Calculated properties

Q: What does MACE-MPA-0 (machine-learned potential) give for Ti4TaV3Mn2 in Amm2, No. 38?
A: The Voigt–Reuss–Hill shear modulus is 38.59 GPa, the Hill-averaged Young's modulus is 105.9 GPa, the Γ-point frequency of the computational cell's topmost phonon branch is 247.8 1/cm, the polycrystalline Poisson's ratio ν (Hill average) is 0.372, the aggregate compressional wave velocity V_P is 5.091 km/s and the S-wave velocity of the polycrystalline material is 2.298 km/s.

Q: What does PET-OMAD-S (machine-learned potential) give for Ta5NbRu2 in I4/mmm, No. 139?
A: The Voigt–Reuss–Hill shear modulus is 75.70 GPa, the Hill-averaged Young's modulus is 202.8 GPa, the Γ-point frequency of the computational cell's topmost phonon branch is 222.1 1/cm, the Ta3Ru–Nb3Ru mixing energy (P4/mmm endmembers as reference) is -12.76 meV per atom, the polycrystalline Poisson's ratio ν (Hill average) is 0.340 and the aggregate compressional wave velocity V_P is 4.545 km/s.

Task: estimate the PET-OMat-S (machine-learned potential) result for Li2ZnGeTe4 in I-4, No. 82.
Answer: Voigt–Reuss–Hill shear modulus 13.01 GPa, Hill-averaged Young's modulus 33.40 GPa, stiffness matrix element C11 36.78 GPa, stiffness matrix element C12 18.28 GPa, stiffness matrix element C13 20.72 GPa and stiffness matrix element C33 39.16 GPa

Task: estimate the PET-OMat-S (machine-learned potential) result for PbCdSSe in P3m1.
Answer: Voigt–Reuss–Hill shear modulus 16.02 GPa, Hill-averaged Young's modulus 42.54 GPa, stiffness matrix element C11 66.89 GPa, stiffness matrix element C12 29.35 GPa, stiffness matrix element C13 29.11 GPa and stiffness matrix element C33 62.22 GPa